(001) C3Mg2 surface (space group Pnnm), t_film = 9.3 Å by HSE06 => mean distance to the nearest neighbour 1.651 Å, distance between the film's outermost nuclei 7.450 Å, shortest distance between two atoms 1.316 Å
Pd2Pt7 (space group P-31m) by PET-OMat-S (machine-learned potential) (remark: without LO-TO splitting) => highest zone-center phonon frequency 183 cm⁻¹